Relaxed structures from a DFT study of interstitial H inside the layer in free-standing monolayer GaSe

They can include metastable forms and reference structures, such as a clean host or a free molecule. Learned potentials proposed many of the starting structures, and made any amorphous part.

A slab (Ga72HSe72, net moment 1 μB), relaxed in HSE06:
145
Lattice="22.6561 0 0 -11.328 19.6207 0 0 0 21" pbc="T T F"
Se 0.001 2.321 7.932
Se -9.316 18.46 7.932
Se 9.309 18.455 7.926
Se 7.554 2.182 8.115
Se 11.328 2.18 8.123
Se 15.103 2.182 8.115
Se 18.887 2.177 8.148
Se -1.895 5.457 8.136
Se 1.896 5.457 8.136
Se 5.667 5.45 8.115
Se 9.441 5.451 8.12
Se 13.215 5.451 8.12
Se 16.989 5.45 8.114
Se -3.777 8.725 8.116
Se 0 8.725 8.116
Se 3.778 8.725 8.116
Se 7.552 8.721 8.123
Se 11.328 8.72 8.12
Se 15.104 8.721 8.123
Se -5.661 11.987 8.117
Se -1.888 11.991 8.122
Se 1.888 11.99 8.122
Se 5.661 11.987 8.117
Se 9.441 11.989 8.116
Se 13.215 11.989 8.116
Se 7.549 15.249 8.137
Se -7.55 15.251 8.14
Se -3.772 15.258 8.117
Se 0 15.261 8.122
Se 3.772 15.258 8.117
Se -5.655 18.534 8.139
Se -1.884 18.53 8.117
Se 1.883 18.53 8.117
Se 5.653 18.534 8.138
Se 3.77 2.176 8.151
Se 11.329 15.269 8.151
Ga 11.323 19.617 8.772
Ga 7.565 0.005 9.275
Ga 11.328 -0.002 9.274
Ga 15.09 0.005 9.276
Ga -1.855 3.262 9.263
Ga 1.856 3.263 9.264
Ga 5.673 3.275 9.275
Ga 9.439 3.272 9.273
Ga 13.217 3.272 9.273
Ga 16.984 3.275 9.274
Ga 3.787 6.549 9.274
Ga 7.553 6.539 9.273
Ga 11.328 6.541 9.274
Ga 15.103 6.539 9.273
Ga 18.869 6.549 9.274
Ga 0.001 6.55 9.273
Ga -5.662 9.811 9.273
Ga -1.889 9.81 9.272
Ga 1.889 9.81 9.273
Ga 5.663 9.811 9.274
Ga 9.442 9.811 9.273
Ga 13.214 9.811 9.273
Ga -3.777 13.08 9.273
Ga 0 13.08 9.274
Ga 3.777 13.08 9.273
Ga 7.55 13.066 9.276
Ga 11.328 13.071 9.275
Ga 15.107 13.067 9.276
Ga -5.655 16.346 9.276
Ga 5.655 16.345 9.275
Ga -9.43 16.384 9.266
Ga -1.888 16.351 9.273
Ga 1.888 16.351 9.273
Ga 9.428 16.382 9.263
Ga -7.575 19.596 9.266
Ga 7.574 19.597 9.262
H -11.325 19.617 10.498
Ga 7.566 0.005 11.728
Ga 11.329 -0.002 11.73
Ga 15.092 0.005 11.729
Ga -1.856 3.263 11.736
Ga 1.856 3.263 11.737
Ga 5.673 3.275 11.728
Ga 9.439 3.272 11.73
Ga 13.217 3.272 11.73
Ga 16.983 3.275 11.726
Ga 3.787 6.549 11.727
Ga 7.552 6.539 11.73
Ga 11.328 6.54 11.729
Ga 15.104 6.539 11.729
Ga 18.87 6.549 11.727
Ga 0 6.55 11.726
Ga -5.662 9.811 11.729
Ga -1.888 9.81 11.729
Ga 1.889 9.81 11.73
Ga 5.663 9.812 11.73
Ga 9.442 9.811 11.73
Ga 13.215 9.811 11.73
Ga -3.776 13.08 11.73
Ga 0 13.081 11.729
Ga 3.777 13.08 11.73
Ga 7.55 13.067 11.729
Ga 11.328 13.071 11.728
Ga 15.107 13.067 11.729
Ga -5.655 16.345 11.729
Ga 5.656 16.346 11.728
Ga -9.428 16.382 11.74
Ga -1.887 16.351 11.73
Ga 1.888 16.352 11.73
Ga 9.432 16.384 11.737
Ga -7.575 19.596 11.739
Ga 7.576 19.596 11.736
Ga 0.007 0.002 12.221
Se 3.769 2.176 12.853
Se 7.553 2.182 12.888
Se 11.328 2.18 12.88
Se 15.103 2.182 12.887
Se 18.886 2.176 12.85
Se 5.666 5.45 12.888
Se -1.895 5.457 12.864
Se 1.895 5.457 12.864
Se 9.441 5.451 12.883
Se 13.215 5.451 12.883
Se 16.99 5.45 12.886
Se -3.777 8.724 12.886
Se 0 8.724 12.886
Se 3.777 8.724 12.887
Se 7.552 8.72 12.88
Se 11.328 8.719 12.883
Se 15.104 8.72 12.88
Se -5.661 11.987 12.887
Se -1.888 11.99 12.881
Se 1.888 11.99 12.881
Se 5.661 11.988 12.887
Se 9.442 11.989 12.888
Se 13.215 11.988 12.888
Se -7.549 15.25 12.867
Se -3.772 15.258 12.887
Se 0 15.261 12.881
Se 3.773 15.259 12.887
Se 7.552 15.252 12.865
Se 11.328 15.269 12.853
Se -5.654 18.534 12.865
Se -1.883 18.53 12.887
Se 1.884 18.53 12.887
Se 5.656 18.535 12.865
Se -0.002 2.323 13.069
Se -9.315 18.458 13.074
Se 9.324 18.465 13.065

A slab (Ga72HSe72, charge -1), relaxed in r2SCAN+rVV10:
145
Lattice="22.5035 0 0 -11.2517 19.4886 0 0 0 21" pbc="T T F"
Se -1.882 5.455 8.047
Se 5.587 18.393 8.048
Se 0.023 2.203 8.055
Se 3.755 2.153 8.123
Se 7.501 2.162 8.113
Se 11.246 2.164 8.106
Se 14.991 2.162 8.092
Se 18.739 2.174 8.063
Se 1.881 5.418 8.111
Se 5.627 5.409 8.114
Se 9.376 5.413 8.113
Se 13.125 5.415 8.104
Se 16.876 5.426 8.092
Se -3.755 8.676 8.101
Se 0.007 8.669 8.104
Se 3.755 8.663 8.107
Se 7.504 8.661 8.114
Se 11.253 8.664 8.113
Se 15.002 8.668 8.106
Se -5.625 11.916 8.108
Se -1.873 11.913 8.106
Se 1.877 11.91 8.105
Se 5.628 11.906 8.107
Se 9.382 11.913 8.113
Se 13.131 11.913 8.113
Se -7.505 15.16 8.122
Se -3.748 15.157 8.11
Se -0.001 15.156 8.106
Se 3.748 15.15 8.104
Se 7.501 15.152 8.111
Se 11.265 15.162 8.124
Se -9.425 18.435 8.107
Se -5.628 18.409 8.122
Se -1.879 18.404 8.108
Se 1.861 18.404 8.102
Se 9.356 18.369 8.054
Ga 18.769 -0.001 9.224
Ga -1.866 3.236 9.223
Ga 16.882 3.246 9.234
Ga -3.732 6.497 9.243
Ga -0.02 6.487 9.246
Ga -9.375 16.339 9.247
Ga 5.625 16.263 9.247
Ga -7.585 19.44 9.247
Ga 3.76 19.474 9.244
Ga 1.871 3.237 9.264
Ga 5.617 3.234 9.272
Ga 9.372 3.243 9.269
Ga 13.129 3.244 9.258
Ga 3.749 6.496 9.266
Ga 7.498 6.493 9.27
Ga 11.254 6.496 9.267
Ga 15.007 6.499 9.257
Ga -1.873 9.745 9.259
Ga 1.878 9.744 9.264
Ga 5.626 9.745 9.268
Ga -5.624 9.753 9.264
Ga 9.379 9.751 9.27
Ga 13.131 9.752 9.269
Ga -7.498 13.007 9.27
Ga -3.75 12.995 9.266
Ga 0.002 12.992 9.265
Ga 3.752 12.992 9.265
Ga 7.502 12.996 9.267
Ga 11.26 13.008 9.272
Ga -5.632 16.245 9.264
Ga -1.877 16.24 9.266
Ga 1.877 16.24 9.259
Ga 9.385 16.252 9.263
Ga -3.761 19.48 9.27
Ga -0.006 19.484 9.264
Ga 22.044 0.266 9.479
H 20.675 1.056 10.158
Ga -1.853 3.23 11.643
Ga 7.529 19.48 11.643
Ga 1.869 3.234 11.696
Ga 5.624 3.24 11.702
Ga 9.378 3.244 11.7
Ga 13.135 3.243 11.688
Ga 16.889 3.242 11.663
Ga -3.728 6.484 11.678
Ga -0.015 6.483 11.683
Ga 3.749 6.494 11.696
Ga 7.5 6.493 11.701
Ga 11.257 6.494 11.698
Ga 15.012 6.494 11.688
Ga -5.619 9.743 11.694
Ga -1.871 9.74 11.69
Ga 1.878 9.743 11.695
Ga 5.626 9.745 11.7
Ga 9.38 9.749 11.701
Ga 13.133 9.747 11.7
Ga -7.492 12.988 11.699
Ga -3.746 12.99 11.698
Ga 0.005 12.991 11.696
Ga 3.754 12.993 11.695
Ga 7.503 12.997 11.696
Ga 11.259 12.999 11.702
Ga -9.357 16.249 11.686
Ga -5.619 16.238 11.697
Ga -1.87 16.239 11.698
Ga 1.882 16.24 11.691
Ga 5.63 16.261 11.683
Ga 9.386 16.255 11.696
Ga -7.498 19.469 11.686
Ga -3.741 19.484 11.699
Ga 0.005 19.485 11.694
Ga 3.773 19.476 11.679
Ga -11.151 19.432 11.776
Se 15.013 2.161 12.833
Se 18.764 2.16 12.8
Se 1.874 5.416 12.843
Se 13.135 5.41 12.849
Se 16.887 5.408 12.832
Se -3.746 8.654 12.844
Se 0.004 8.657 12.845
Se 3.757 15.158 12.845
Se 7.499 15.16 12.844
Se 1.884 18.407 12.844
Se 0.002 2.174 12.868
Se 3.755 2.156 12.854
Se 7.507 2.163 12.863
Se 11.259 2.164 12.853
Se -1.873 5.412 12.858
Se 5.626 5.412 12.859
Se 9.381 5.413 12.857
Se 3.753 8.661 12.858
Se 7.504 8.661 12.858
Se 11.256 8.66 12.857
Se 15.008 8.657 12.853
Se -5.616 11.903 12.861
Se -1.869 11.906 12.854
Se 1.879 11.908 12.856
Se 5.628 11.909 12.857
Se 9.379 11.912 12.86
Se 13.133 11.907 12.863
Se -7.488 15.144 12.859
Se -3.741 15.153 12.859
Se 0.007 15.156 12.854
Se 11.262 15.16 12.853
Se -5.607 18.402 12.858
Se -1.864 18.403 12.861
Se 5.629 18.406 12.859
Se 9.371 18.401 12.868
Se -9.298 18.361 12.953

A slab (Ga72HSe72, charge -1), relaxed in HSE06:
145
Lattice="22.6561 0 0 -11.328 19.6207 0 0 0 21" pbc="T T F"
Se 0.014 2.218 8.062
Se 3.775 2.168 8.123
Se 7.55 2.176 8.114
Se 11.32 2.179 8.109
Se 15.088 2.179 8.096
Se 18.858 2.193 8.066
Se 5.662 5.445 8.114
Se 9.437 5.45 8.114
Se -1.9 5.493 8.055
Se 1.889 5.452 8.114
Se 13.211 5.453 8.107
Se 16.986 5.465 8.097
Se -3.782 8.734 8.106
Se 0.004 8.726 8.108
Se 3.778 8.721 8.108
Se 7.553 8.72 8.114
Se 11.327 8.723 8.114
Se 15.101 8.727 8.11
Se -5.662 11.992 8.109
Se -1.885 11.991 8.108
Se 1.889 11.989 8.107
Se 5.664 11.988 8.107
Se 9.444 11.995 8.113
Se 13.219 11.994 8.113
Se -7.549 15.255 8.115
Se -3.77 15.257 8.109
Se -0.001 15.257 8.107
Se 3.772 15.253 8.105
Se 7.551 15.258 8.112
Se 11.338 15.267 8.122
Se -9.472 18.55 8.09
Se -5.657 18.531 8.115
Se -1.889 18.528 8.109
Se 1.872 18.529 8.103
Se 5.619 18.519 8.05
Se 9.415 18.501 8.062
Ga 18.886 0.001 9.216
Ga 16.99 3.271 9.232
Ga 20.769 3.259 9.22
Ga -3.762 6.543 9.244
Ga -0.021 6.53 9.246
Ga 5.661 16.374 9.241
Ga -9.431 16.451 9.227
Ga -7.634 19.562 9.228
Ga 3.78 19.607 9.24
Ga 1.881 3.256 9.261
Ga 5.651 3.254 9.265
Ga 9.432 3.265 9.264
Ga 13.213 3.267 9.255
Ga 3.771 6.538 9.261
Ga 7.546 6.537 9.264
Ga 11.326 6.541 9.262
Ga 15.105 6.544 9.256
Ga -5.663 9.818 9.261
Ga -1.887 9.81 9.257
Ga 1.888 9.81 9.26
Ga 5.662 9.811 9.262
Ga 9.44 9.818 9.263
Ga 13.217 9.82 9.264
Ga -7.547 13.094 9.263
Ga -3.775 13.081 9.261
Ga 0.002 13.079 9.259
Ga 3.776 13.08 9.259
Ga 7.552 13.086 9.259
Ga 11.335 13.1 9.263
Ga -1.888 16.349 9.26
Ga 1.888 16.35 9.254
Ga -5.669 16.353 9.252
Ga 9.449 16.363 9.259
Ga -3.786 19.61 9.263
Ga -0.007 19.616 9.261
Ga 22.155 0.29 9.497
H 20.788 1.084 10.165
Ga -1.867 3.251 11.664
Ga 1.88 3.256 11.719
Ga 5.66 3.262 11.719
Ga 9.438 3.265 11.719
Ga 13.22 3.266 11.71
Ga 16.998 3.267 11.686
Ga -3.757 6.53 11.704
Ga -0.016 6.527 11.706
Ga 3.772 6.537 11.716
Ga 7.548 6.537 11.72
Ga 11.33 6.54 11.718
Ga 15.11 6.539 11.711
Ga -5.659 9.81 11.716
Ga -1.886 9.807 11.713
Ga 1.889 9.809 11.715
Ga 5.662 9.812 11.717
Ga 9.441 9.816 11.719
Ga 13.219 9.814 11.719
Ga -7.543 13.077 11.717
Ga -3.772 13.078 11.717
Ga 0.003 13.079 11.716
Ga 3.778 13.081 11.714
Ga 7.553 13.086 11.714
Ga 11.333 13.088 11.717
Ga -5.658 16.347 11.71
Ga -1.884 16.349 11.717
Ga -9.42 16.355 11.69
Ga 1.893 16.351 11.71
Ga 5.667 16.371 11.702
Ga 9.448 16.365 11.717
Ga -7.545 19.601 11.691
Ga -3.768 19.615 11.717
Ga 0.003 19.617 11.715
Ga 3.794 19.61 11.7
Ga 7.579 19.614 11.66
Ga -11.234 19.566 11.801
Se 15.111 2.176 12.849
Se 18.888 2.175 12.813
Se 0 2.192 12.886
Se 3.78 2.167 12.863
Se 7.556 2.177 12.874
Se 11.332 2.179 12.867
Se -1.888 5.448 12.873
Se 5.663 5.448 12.871
Se 9.441 5.45 12.87
Se 13.22 5.448 12.864
Se 16.998 5.446 12.85
Se 1.885 5.453 12.859
Se -3.773 8.715 12.861
Se 0.002 8.716 12.86
Se 3.777 8.72 12.87
Se 7.552 8.721 12.869
Se 11.329 8.72 12.869
Se 15.107 8.718 12.868
Se -5.656 11.984 12.874
Se -1.883 11.987 12.868
Se 1.891 11.989 12.868
Se 5.665 11.99 12.869
Se 9.441 11.994 12.87
Se 13.22 11.989 12.873
Se -7.539 15.249 12.867
Se -3.768 15.256 12.869
Se 0.006 15.258 12.867
Se 3.781 15.261 12.857
Se 7.548 15.263 12.856
Se 11.34 15.264 12.861
Se -9.363 18.486 12.95
Se -5.647 18.525 12.867
Se -1.878 18.527 12.874
Se 1.895 18.531 12.859
Se 5.665 18.533 12.868
Se 9.429 18.525 12.884

A slab (Ga72HSe72, charge -2, net moment 1 μB), relaxed in r2SCAN+rVV10:
145
Lattice="22.5035 0 0 -11.2517 19.4886 0 0 0 21" pbc="T T F"
Se -1.884 5.46 8.037
Se 5.583 18.392 8.039
Se 0.016 2.198 8.059
Se 3.75 2.15 8.125
Se 7.496 2.16 8.11
Se 11.241 2.163 8.097
Se 14.988 2.16 8.08
Se 18.741 2.173 8.063
Se 1.879 5.414 8.113
Se 5.623 5.406 8.113
Se 9.373 5.413 8.107
Se 13.122 5.416 8.095
Se 16.875 5.429 8.08
Se -3.756 8.676 8.099
Se 0.007 8.667 8.101
Se 3.755 8.661 8.107
Se 7.503 8.661 8.111
Se 11.251 8.666 8.107
Se 14.999 8.672 8.096
Se -5.627 11.917 8.105
Se -1.873 11.914 8.104
Se 1.878 11.909 8.104
Se 5.629 11.907 8.107
Se 9.382 11.916 8.113
Se 13.129 11.917 8.111
Se 3.75 15.15 8.101
Se -7.508 15.161 8.123
Se -3.75 15.157 8.108
Se -0.002 15.154 8.104
Se 7.503 15.155 8.114
Se 11.265 15.166 8.126
Se -9.433 18.439 8.112
Se -5.632 18.41 8.123
Se -1.882 18.404 8.105
Se 1.86 18.404 8.099
Se 9.356 18.376 8.058
Ga -1.869 3.249 9.216
Ga 13.123 3.243 9.245
Ga 16.876 3.249 9.221
Ga -3.735 6.495 9.237
Ga -0.021 6.487 9.243
Ga 15.005 6.503 9.245
Ga -9.375 16.343 9.25
Ga 5.624 16.265 9.244
Ga -7.589 19.437 9.249
Ga 3.759 19.475 9.238
Ga 7.506 19.485 9.218
Ga 1.867 3.232 9.266
Ga 5.613 3.232 9.271
Ga 9.369 3.243 9.263
Ga 3.747 6.494 9.267
Ga 7.496 6.493 9.266
Ga 11.251 6.497 9.259
Ga -1.872 9.744 9.257
Ga 1.877 9.744 9.263
Ga 5.626 9.744 9.268
Ga -5.627 9.754 9.258
Ga 9.377 9.752 9.266
Ga 13.129 9.754 9.263
Ga -7.499 13.008 9.27
Ga -3.75 12.995 9.263
Ga 0.003 12.991 9.264
Ga 3.752 12.992 9.263
Ga 7.502 12.997 9.268
Ga 11.26 13.012 9.272
Ga -5.633 16.245 9.264
Ga -1.877 16.239 9.263
Ga 1.877 16.238 9.257
Ga 9.385 16.257 9.267
Ga -3.763 19.479 9.269
Ga -0.008 19.486 9.258
Ga 22.034 0.27 9.496
H 20.672 1.058 10.181
Ga -1.854 3.223 11.637
Ga 7.535 19.482 11.639
Ga 1.866 3.23 11.702
Ga 5.622 3.238 11.704
Ga 9.375 3.244 11.697
Ga 13.131 3.241 11.679
Ga 16.876 3.248 11.653
Ga -3.729 6.481 11.675
Ga -0.017 6.48 11.682
Ga 3.748 6.492 11.7
Ga 7.499 6.493 11.7
Ga 11.253 6.496 11.693
Ga 15.01 6.496 11.679
Ga -5.621 9.742 11.691
Ga -1.871 9.739 11.691
Ga 1.88 9.741 11.696
Ga 5.626 9.745 11.703
Ga 9.378 9.749 11.701
Ga 13.13 9.748 11.697
Ga -7.492 12.987 11.701
Ga -3.745 12.989 11.698
Ga 0.005 12.99 11.699
Ga 3.756 12.991 11.696
Ga 7.504 12.998 11.7
Ga 11.259 13.001 11.704
Ga -9.355 16.249 11.69
Ga -5.621 16.238 11.699
Ga -1.87 16.238 11.698
Ga 1.882 16.24 11.691
Ga 5.632 16.264 11.683
Ga 9.389 16.259 11.703
Ga -7.498 19.467 11.69
Ga -3.741 19.484 11.701
Ga 0.005 19.486 11.691
Ga 3.775 19.478 11.675
Ga -11.148 19.43 11.791
Se 11.258 2.165 12.848
Se 15.009 2.162 12.828
Se 18.756 2.164 12.789
Se 1.871 5.414 12.844
Se 13.134 5.41 12.839
Se 16.885 5.41 12.828
Se -3.749 8.651 12.839
Se 0.004 8.654 12.843
Se 15.006 8.657 12.848
Se 3.759 15.159 12.844
Se 7.5 15.162 12.845
Se 1.886 18.41 12.839
Se -0.002 2.173 12.874
Se 3.754 2.154 12.857
Se 7.506 2.162 12.863
Se -1.876 5.408 12.856
Se 5.625 5.41 12.86
Se 9.38 5.412 12.855
Se 3.753 8.659 12.861
Se 7.504 8.66 12.858
Se 11.255 8.659 12.855
Se -5.617 11.901 12.86
Se -1.869 11.904 12.855
Se 1.88 11.907 12.856
Se 5.63 11.909 12.861
Se 9.379 11.912 12.86
Se 13.133 11.907 12.863
Se -7.488 15.143 12.862
Se -3.741 15.152 12.859
Se 0.008 15.156 12.855
Se 11.264 15.161 12.858
Se -5.606 18.402 12.862
Se -1.863 18.403 12.86
Se 5.63 18.41 12.856
Se 9.372 18.405 12.876
Se -9.294 18.359 12.963

A slab (Ga72HSe72, charge +1), relaxed in HSE06:
145
Lattice="22.6561 0 0 -11.328 19.6207 0 0 0 21" pbc="T T F"
Se -0.005 2.192 8.123
Se 3.77 2.19 8.114
Se 7.543 2.188 8.115
Se 11.315 2.188 8.115
Se 15.088 2.19 8.114
Se 18.865 2.191 8.123
Se -1.899 5.457 8.115
Se 1.878 5.459 8.115
Se 5.654 5.456 8.116
Se 9.429 5.454 8.115
Se 13.205 5.456 8.116
Se 16.981 5.458 8.115
Se -3.786 8.726 8.117
Se -0.011 8.726 8.117
Se 3.764 8.724 8.114
Se 7.54 8.72 8.114
Se 11.318 8.72 8.114
Se 15.096 8.724 8.114
Se -5.673 11.996 8.115
Se -1.898 11.997 8.117
Se 1.877 11.996 8.115
Se 5.651 11.989 8.123
Se 9.43 11.983 8.111
Se 13.209 11.988 8.122
Se 7.468 15.224 8.065
Se 11.396 15.221 8.064
Se -7.553 15.268 8.122
Se -3.783 15.266 8.115
Se -0.013 15.266 8.115
Se 3.759 15.268 8.123
Se -9.439 18.543 8.111
Se -5.669 18.539 8.114
Se -1.899 18.537 8.116
Se 1.871 18.54 8.114
Se 5.641 18.544 8.112
Se 9.43 18.622 8.065
Ga 9.433 16.355 8.804
Ga 0.028 0.027 9.272
Ga 3.789 0.02 9.271
Ga 7.549 0.012 9.271
Ga 11.31 0.012 9.271
Ga 15.069 0.02 9.271
Ga 18.83 0.026 9.272
Ga -1.899 3.288 9.273
Ga 1.892 3.288 9.272
Ga 5.662 3.28 9.271
Ga 9.429 3.276 9.271
Ga 13.197 3.279 9.271
Ga 16.967 3.288 9.272
Ga -0.01 6.548 9.272
Ga 3.767 6.545 9.271
Ga 7.543 6.538 9.271
Ga 11.316 6.537 9.271
Ga 15.091 6.545 9.271
Ga 18.868 6.548 9.272
Ga -1.898 9.816 9.272
Ga 1.876 9.815 9.271
Ga 5.65 9.797 9.272
Ga 9.429 9.789 9.271
Ga 13.209 9.797 9.272
Ga 16.983 9.814 9.271
Ga 7.543 13.043 9.272
Ga 11.317 13.041 9.272
Ga -7.552 13.08 9.273
Ga -3.783 13.087 9.272
Ga -0.013 13.087 9.272
Ga 3.755 13.081 9.273
Ga -9.411 16.38 9.272
Ga -5.656 16.364 9.272
Ga -1.898 16.36 9.271
Ga 1.86 16.364 9.272
Ga 5.617 16.381 9.272
H 9.438 16.352 10.501
Ga 0.028 0.027 11.729
Ga 3.789 0.02 11.729
Ga 7.548 0.012 11.729
Ga 11.31 0.012 11.729
Ga 15.069 0.02 11.729
Ga 18.83 0.025 11.728
Ga -1.899 3.288 11.727
Ga 1.892 3.289 11.728
Ga 5.662 3.28 11.729
Ga 9.429 3.276 11.729
Ga 13.197 3.279 11.729
Ga 16.967 3.288 11.728
Ga -0.01 6.548 11.729
Ga 3.767 6.545 11.729
Ga 7.543 6.538 11.729
Ga 11.316 6.537 11.729
Ga 15.091 6.545 11.729
Ga 18.868 6.548 11.729
Ga -1.898 9.817 11.728
Ga 1.876 9.815 11.728
Ga 5.65 9.798 11.728
Ga 9.429 9.789 11.729
Ga 13.209 9.797 11.728
Ga 16.983 9.814 11.728
Ga 7.543 13.043 11.728
Ga 11.317 13.041 11.728
Ga -7.552 13.08 11.727
Ga -3.784 13.087 11.729
Ga -0.013 13.087 11.729
Ga 3.755 13.081 11.727
Ga -9.412 16.38 11.728
Ga -5.656 16.364 11.728
Ga -1.898 16.36 11.729
Ga 1.86 16.364 11.728
Ga 5.617 16.381 11.728
Ga 9.433 16.355 12.196
Se -0.005 2.192 12.877
Se 3.77 2.19 12.886
Se 7.543 2.188 12.885
Se 11.315 2.188 12.885
Se 15.088 2.19 12.886
Se 18.865 2.191 12.877
Se -1.899 5.457 12.885
Se 1.878 5.459 12.886
Se 5.654 5.456 12.884
Se 9.429 5.454 12.885
Se 13.205 5.456 12.884
Se 16.981 5.459 12.886
Se -3.786 8.726 12.883
Se -0.011 8.727 12.883
Se 3.764 8.724 12.886
Se 7.54 8.72 12.886
Se 11.318 8.72 12.885
Se 15.095 8.724 12.885
Se -5.673 11.996 12.884
Se -1.898 11.997 12.883
Se 1.877 11.996 12.885
Se 5.651 11.989 12.877
Se 9.43 11.983 12.889
Se 13.209 11.988 12.877
Se 7.468 15.224 12.936
Se 11.396 15.221 12.936
Se -7.554 15.268 12.877
Se -3.783 15.266 12.886
Se -0.013 15.266 12.886
Se 3.758 15.268 12.877
Se -9.439 18.543 12.889
Se -5.669 18.539 12.886
Se -1.899 18.538 12.885
Se 1.871 18.54 12.886
Se 5.641 18.544 12.889
Se 9.43 18.622 12.936

A slab (Ga72HSe72, net moment 1 μB), relaxed in HSE06:
145
Lattice="22.6561 0 0 -11.328 19.6207 0 0 0 21" pbc="T T F"
Se 0.017 2.23 8.084
Se 3.779 2.183 8.14
Se 7.547 2.183 8.139
Se 11.322 2.183 8.13
Se 15.099 2.182 8.123
Se 18.883 2.179 8.119
Se -1.896 5.468 8.121
Se 1.889 5.463 8.134
Se 5.661 5.454 8.136
Se 9.436 5.453 8.133
Se 13.211 5.453 8.128
Se 16.989 5.454 8.123
Se -3.785 8.732 8.128
Se -0.005 8.729 8.128
Se 3.772 8.727 8.131
Se 7.548 8.723 8.133
Se 11.324 8.723 8.133
Se 15.099 8.724 8.13
Se -5.676 12.003 8.137
Se -1.898 11.999 8.132
Se 1.88 11.995 8.13
Se 5.656 11.991 8.13
Se 9.436 11.991 8.134
Se 13.212 11.994 8.138
Se -7.57 15.279 8.145
Se -3.792 15.27 8.141
Se -0.013 15.266 8.131
Se 3.766 15.261 8.127
Se 7.542 15.254 8.132
Se 11.328 15.257 8.138
Se -5.689 18.537 8.145
Se -1.904 18.535 8.136
Se 1.874 18.533 8.126
Se 5.645 18.53 8.12
Se 9.406 18.492 8.084
Se -9.497 18.564 8.233
Ga 3.764 0.014 9.314
Ga 7.536 0.003 9.292
Ga 11.318 0.003 9.283
Ga 15.094 0.001 9.276
Ga 22.477 0.104 9.261
Ga -1.882 3.267 9.264
Ga 1.9 3.284 9.285
Ga 5.664 3.277 9.293
Ga 9.438 3.273 9.287
Ga 13.214 3.272 9.279
Ga 16.991 3.271 9.271
Ga -3.781 6.549 9.277
Ga -0.01 6.548 9.279
Ga 7.55 6.544 9.287
Ga 11.325 6.542 9.284
Ga 15.101 6.542 9.28
Ga 3.776 6.551 9.287
Ga -1.895 9.817 9.282
Ga 1.882 9.816 9.283
Ga 5.659 9.814 9.285
Ga 9.436 9.811 9.286
Ga 13.213 9.811 9.287
Ga 16.985 9.818 9.284
Ga -3.785 13.087 9.289
Ga -0.009 13.086 9.283
Ga 3.768 13.084 9.282
Ga 7.543 13.075 9.285
Ga 11.323 13.078 9.292
Ga 15.094 13.093 9.292
Ga 9.434 16.334 9.283
Ga -5.678 16.359 9.299
Ga -1.898 16.356 9.288
Ga 1.879 16.354 9.28
Ga 5.652 16.355 9.277
Ga 13.197 16.355 9.313
Ga 7.558 19.617 9.264
H 21.287 0.791 10.455
Ga 7.548 0.003 11.749
Ga 11.325 0.003 11.739
Ga 15.101 0.001 11.731
Ga 18.896 0.002 11.718
Ga 1.902 3.281 11.741
Ga 5.667 3.278 11.749
Ga 9.441 3.273 11.743
Ga 13.216 3.272 11.735
Ga 16.992 3.27 11.727
Ga 20.775 3.255 11.718
Ga -3.778 6.543 11.733
Ga -0.009 6.545 11.735
Ga 3.776 6.549 11.742
Ga 7.551 6.544 11.743
Ga 11.326 6.541 11.74
Ga 15.103 6.54 11.736
Ga -1.894 9.814 11.738
Ga 1.882 9.815 11.739
Ga 5.659 9.813 11.742
Ga 9.436 9.81 11.743
Ga 13.214 9.809 11.743
Ga 16.988 9.812 11.74
Ga -3.782 13.084 11.745
Ga -0.006 13.084 11.74
Ga 3.77 13.084 11.738
Ga 7.545 13.076 11.741
Ga 11.323 13.075 11.748
Ga 15.1 13.083 11.749
Ga 9.438 16.333 11.74
Ga -1.893 16.354 11.744
Ga 1.882 16.354 11.737
Ga 5.656 16.356 11.733
Ga 3.788 0.011 11.764
Ga 22.605 0.03 11.823
Ga 13.213 16.335 11.763
Ga -5.671 16.355 11.756
Se 0.009 2.212 12.913
Se 3.779 2.194 12.911
Se 7.553 2.185 12.899
Se 11.329 2.183 12.892
Se 15.106 2.181 12.884
Se 18.885 2.177 12.872
Se -1.893 5.449 12.88
Se 16.992 5.448 12.885
Se 1.885 5.46 12.889
Se 5.662 5.458 12.899
Se 9.439 5.453 12.895
Se 13.215 5.451 12.89
Se -3.78 8.721 12.891
Se -0.005 8.724 12.891
Se 3.771 8.727 12.896
Se 7.547 8.723 12.896
Se 11.325 8.72 12.895
Se 15.102 8.718 12.893
Se -5.668 11.99 12.897
Se -1.893 11.993 12.894
Se 1.882 11.995 12.892
Se 5.656 11.993 12.895
Se 9.432 11.988 12.897
Se 13.212 11.988 12.899
Se -7.553 15.257 12.916
Se -3.779 15.263 12.9
Se -0.004 15.264 12.893
Se 3.771 15.264 12.889
Se 7.542 15.259 12.888
Se 11.318 15.252 12.91
Se -9.427 18.523 12.899
Se -5.66 18.533 12.916
Se -1.889 18.535 12.896
Se 1.886 18.534 12.889
Se 5.662 18.536 12.879
Se 9.417 18.507 12.912
